Computed values

| Formula | Space group | System | Functional | Remark | Result | measured |
|---|---|---|---|---|---|---|
| monoclinic HfO2 | - | migration of the oxygen vacancy, q=+2 | RPA+ on r2SCAN's orbitals | not checked against measurements | migration energy for a single jump over the second-shortest distance (2.57 Å) 1.04 eV | - |
| Co-Pd compound CoPd | Cmcm, #63 | (010) face, outermost layer Pd, subsurface Co | DFT-r2SCAN | - | surface relaxation Δz of the outer Pd atoms (relative to the slab center, outward positive) -0.08 Å | - |
| Si | - | nitrogen–oxygen defect pair (N_Si–O_i) | DFT-HSE06 | - | pairing energy (p-type limit, E_F = E_v, energy cost of separating the pair) 0.79 eV; pairing energy (E_F = E_v + E_g/2, energy cost of separating the pair) 0.95 eV; pairing energy (n-type limit, E_F = E_c, energy cost of separating the pair) 0.91 eV; pairing energy (neutral defects, energy cost of separating the pair) 0.95 eV | - |
| Pb0.622Sn0.378Se | Fm-3m | random alloy | r2SCAN+rVV10 | - | average Pb–Se nearest-neighbor distance 3.06 Å; average Sn–Se nearest-neighbor distance 3.02 Å | - |
| BaSiN2 | Cmce | Ce on Ba's site | r2SCAN with HSE06 band edges | - | zero-phonon energy for hole capture at a centre of charge 0 2.98 eV; lattice relaxation energy for hole capture by the 0 charge state 0.52 eV; average phonon energy for hole capture in charge state 0 61 meV; lower bound on the Huang–Rhys factor S for hole capture in charge state 0 8.6; classical barrier ΔE_b for non-radiative hole capture in the 0 charge state 2.89 eV; luminescence band maximum for radiative capture of a hole by the defect with charge 0 2.46 eV | - |
| BiCoSe (bismuth cobalt selenide) | P2_13, #198 | hydrogen interstitial (H_i) | r2SCAN with HSE06 band edges | - | (+/0) thermodynamic transition level above the valence band edge 0.79 eV; (+/0) thermodynamic transition level below the conduction band edge 0.03 eV | - |
| BaCoO2 (barium cobalt oxide) | P3_121, #152 | (10-10) face, outermost layer a half-occupied layer of CoO, subsurface CoO, from the bulk band edges | DFT-HSE06 | - | electron affinity (EA) 1.9 eV | - |
| Y3AlO6 (yttrium aluminum oxide) | R-3, #148 | (21-34) face, outermost layer Y2O3, subsurface YO3, from the bulk band edges | DFT-r2SCAN | - | electron affinity (EA) 0.1 eV | - |
| delafossite AgAlO2 | R-3m | - | r2SCAN with HSE06 band edges | - | p-type Fermi-level pinning energy relative to the valence band maximum -0.65 eV; n-type doping limit below the CBM 0.57 eV | - |
| Sr5Co2N4 | P4/ncc | (110) surface, ending in half a plane of Sr over CoN2, from the bulk band edges | DFT-HSE06 | - | electron affinity (EA) 2.5 eV | - |
| Ba2AlSbO6 | Fm-3m, #225 | (100) face, outermost layer a half-occupied layer of Ba2O2, subsurface AlSbO4 | DFT-r2SCAN | - | calculated energy gap at the surface 1.62 eV | - |
| Ba3Si6O12N2 | P-3, #147 | (11-21) face, outermost layer N, subsurface SiO | DFT-r2SCAN | - | energy of occupied surface states above the valence band maximum 0.62 eV; onset of empty surface states below the bulk CB edge 0.40 eV; direction-averaged surface stress (tensile positive) 1.6 N/m | - |
| Cu2MgSiSe3S | Cm, #8 | copper vacancy (VCu), Δμ at the growth limit of lowest defect ΔH_f | r2SCAN with HSE06 band edges | - | formation energy for E_F in the middle of the band gap 0.06 eV | - |
| Ca3Al2O6 (calcium aluminum oxide) | I4/mmm, #139 | iron-on-aluminum substitution (FeAl) | r2SCAN with HSE06 band edges | - | zero-phonon energy for hole capture at a centre of charge -1 2.79 eV; lattice relaxation energy for hole capture by the -1 charge state 1.25 eV; average phonon energy for hole capture in charge state -1 62 meV; lower bound on the Huang–Rhys factor S for hole capture in charge state -1 20.2; classical barrier ΔE_b for non-radiative hole capture in the -1 charge state 0.47 eV; luminescence band maximum for radiative capture of a hole by the defect with charge -1 1.54 eV | - |
| SmSF | P4/nmm | (101) surface, ending in S over F, from the bulk band edges | DFT-HSE06 | 4f levels left out | electron affinity (EA) 4.5 eV | - |
| CaInAlS4 | Cmcm | (110) surface, ending in InAl over S | DFT-r2SCAN | - | surface relaxation Δz of the outer In atoms (relative to the slab center, outward positive) -0.73 Å; surface relaxation Δz of the outer Al atoms (relative to the slab center, outward positive) -0.61 Å | - |
| Cu2CdSnTe4 | I-42m | interstitial H, in the growth that favours it most | r2SCAN+rVV10 with HSE06 band edges | - | energy of formation for net charge +1 with the electron chemical potential at the VBM 1.36 eV; energy of formation for net charge -1 with the electron chemical potential at the VBM 2.51 eV | - |
| InSb2Se3 | P-3m1, #164 | (0001) face, outermost layer Sb, subsurface Sb and, on the other side, outermost layer Se, subsurface Sb | r2SCAN+rVV10 | - | surface energy averaged over both terminations 0.16 J m⁻²; cleavage energy E_cl 20.6 meV/Å²; mean surface stress (f_xx + f_yy)/2 (tension positive) 0.6 N/m | - |
| InAs1−xSbx (x = 0.756) | F-43m, #216 | chemically disordered alloy | DFT-HSE06 | - | calculated bandgap energy 0.3 eV | - |
| AgGaO2 | Pna21 | - | DFT-r2SCAN | - | distance between the nearest gallium and oxygen atoms 1.84 Å; distance between the nearest silver and oxygen atoms 2.32 Å | - |
| La3RuSi3 (lanthanum ruthenium silicide) | C2/m, #12 | (20-1) face, outermost layer La, subsurface La and La | DFT-r2SCAN | - | surface relaxation Δz of the outer La atoms (relative to the slab center, outward positive) -0.12 Å | - |
| NaZnP (sodium zinc phosphide) | P4/nmm, #129 | phosphorus vacancy (VP) | DFT-HSE06 | further charges may be stable | (+/0) thermodynamic transition level above the valence band edge 1.30 eV; (+/0) thermodynamic transition level below the conduction band edge 0.47 eV; (0/-) thermodynamic transition level above the valence band edge 1.39 eV; (0/-) thermodynamic transition level below the conduction band edge 0.38 eV | - |
| LiTa3O8 (lithium tantalum oxide) | C2/c, #15 | hydrogen interstitial (H_i), Δμ at the growth limit of lowest defect ΔH_f | r2SCAN with HSE06 band edges | further charges may be stable | energy of formation for net charge +1 with the electron chemical potential at the VBM -2.77 eV; energy of formation for net charge -1 with the electron chemical potential at the VBM 6.43 eV | - |
| Sc2Pd2In | P4/mbm | (100) surface, ending in half a plane of In over Pd | DFT-r2SCAN | - | vacuum work function 4.1 eV | - |
| Gd-Mg compound GdMg2 | Fd-3m, #227 | (100) face, outermost layer 2 Mg, subsurface Gd | DFT-r2SCAN | - | vacuum work function 3.5 eV | - |
| HfTeSe | C2/m, #12 | - | DFT-HSE06 | - | calculated monolayer band gap 0.49 eV | - |
| NaZnPO4 | P21/c | Zn on Na's site, in the growth that favours it most | r2SCAN with HSE06 band edges | - | energy of formation for net charge +1 with the electron chemical potential at the VBM -2.97 eV; energy of formation for net charge 0 with the electron chemical potential at the VBM 1.80 eV; energy of formation for net charge -1 with the electron chemical potential at the VBM 6.66 eV | - |
| Y3IrO6 (yttrium iridium oxide) | R-3, #148 | yttrium self-interstitial (Y_i) | r2SCAN with HSE06 band edges | - | (0/-) thermodynamic transition level above the valence band edge 1.49 eV; (0/-) thermodynamic transition level below the conduction band edge 2.36 eV | - |
| rutile PdO2 | - | (001) face, outermost layer a half-occupied layer of PdO2, subsurface PdO2 | DFT-r2SCAN | - | direction-averaged surface stress (tensile positive) 1.1 N/m | - |
| β-quartz SiO2 | - | (11-20) face, outermost layer a half-occupied layer of Si, subsurface 2 O, from the bulk band edges | DFT-HSE06 | - | ionization potential (IP) 9.2 eV | SiO2 (amorphous): ionisation energy 9.4 eV |
| m-ZrO2 | - | zirconium self-interstitial (Zr_i) | DFT-HSE06 | further charges may be stable | (4+/3+) thermodynamic transition level above the valence band edge 2.84 eV; (4+/3+) thermodynamic transition level below the conduction band edge 2.36 eV; (3+/2+) thermodynamic transition level above the valence band edge 3.54 eV; (3+/2+) thermodynamic transition level below the conduction band edge 1.67 eV; (2+/+) thermodynamic transition level above the valence band edge 4.01 eV; (2+/+) thermodynamic transition level below the conduction band edge 1.19 eV | - |
| Ta-Co-Al compound Ta2CoAl3 | R-3m, #166 | (10-11) face, outermost layer CoAl2, subsurface Ta | DFT-r2SCAN | - | vacuum work function 4.5 eV | - |